Computed values

gaseous BH(AsH3), name: (arsine)hydridoboron | ωB97X-D3(BJ) (remark: a ground state's spin is unsure; a species has a lower, rearranged form; the neutral has a lower form) | zero-point energy EZP: 0.927 eV | lowest harmonic vibrational frequency: 251 cm-1 | highest harmonic frequency: 2696 cm-1
gaseous Mo(NtBu)(OH)2, name: (tert-butylimido)dihydroxomolybdenum | ωB97X-D3(BJ) (remark: a ground state's spin is unsure) | zero-point energy EZP: 4.163 eV
gaseous Ni(C2Me2)(CO)2⁻, doublet, anion of: (2-butyne)dicarbonylnickel | ωB97X-D3(BJ) (remark: more diffuse functions might bind the anion more; the ion is at best metastable) | zero-point energy EZP: 2.741 eV
gaseous Sn(O)H, name: hydridooxotin | ωB97X-D3(BJ) | zero-point energy EZP: 0.168 eV
gaseous Ge(tBu)Cl3, name: (tert-butyl)trichlorogermane | ωB97X-D3(BJ) | zero-point energy EZP: 3.459 eV
gaseous Al(OAc)⁺, doublet, cation of: (acetato)aluminium | ωB97X-D3(BJ) | zero-point energy EZP: 1.417 eV | lowest harmonic vibrational frequency: 32 cm-1 | highest harmonic frequency: 3212 cm-1
gaseous SeI, name: selenium monoiodide | ωB97X-D3(BJ) | zero-point energy EZP: 0.018 eV | ωe: 294 cm-1
gaseous In(NHMe)3⁺, doublet, cation of: tris(methylamido)indium | ωB97X-D3(BJ) | zero-point energy EZP: 4.367 eV